Simulation summary

Crystal  Case  Method  Remark  Cross section at the 1st of 4 maxima in the O K-edge NEXAFS spectrum [Mb]  O K-edge XAS peak cross-section (peak 2 of 4) [Mb]  O K-edge NEXAFS cross section at the 3rd of 4 maxima [Mb]  Oxygen K-edge X-ray absorption cross section at peak 4 of 4 [Mb]
amorphous InGaZnO4  O atom (neighbours Zn at 1.97 Å (which has 4 O), Ga at 1.99 Å (5 O), In at 2.13 Å (5 O), Zn at 2.16 Å (5 O)), non-defective cell, melt-quench realization 2, spectrum broadened by 1 eV, photon energies calibrated using the experimental ZnO peak  r2SCAN with a full core hole  not checked against measurements; a learned potential made the glass  0.82  1.23  0.73  0.67